DFT results

formula & symmetry & method & result \\
\hline
PaVSiO6 & P312 & DFT (r2SCAN) & formation energy -3.16 eV per atom \\
MgNi2SbO6 & R3 & r²SCAN+U & single-crystal elastic constant C11 267 GPa; single-crystal elastic constant C12 169 GPa; single-crystal elastic constant C13 113 GPa; single-crystal elastic constant C33 266 GPa; single-crystal elastic constant C44 45.5 GPa; single-crystal elastic constant C14 16.8 GPa \\
Au5MgCa & I-4m2 & DFT (r2SCAN) & D(EF) 0.32 per eV per atom \\
Rh3PdK3O8 & R-3m & DFT (r2SCAN) & ab-plane effective electron mass 1.7 mₑ; c-axis electron effective mass 3.2 mₑ \\
Ti8BaO16 & C2/c & r²SCAN+U & electron effective mass for density of states calculations 9.4 mₑ; effective conduction band density of states (300 K) 7.2e+20 per cm³; energy offset of the next same-spin conduction band 0.00 eV; mh* (DOS) 20 mₑ; effective density of states in the valence band at 300 K 2.3e+21 per cm³; VB1–VB2 splitting in the spin channel of the VBM 0.00 eV \\
AlBiS3 & P21/c & r²SCAN+rVV10 & bulk modulus K 28 GPa \\
MoRb2Br6 & Fm-3m & hybrid DFT (HSE06) & maximum absolute local magnetic moment on Mo (atomic-sphere integration) 1.51 μB \\
CsLi7P4O14 & P-1 & DFT (r2SCAN) & hole mass 21° off the bc-plane normal 10 mₑ; mh* at 13° from [110] 19 mₑ \\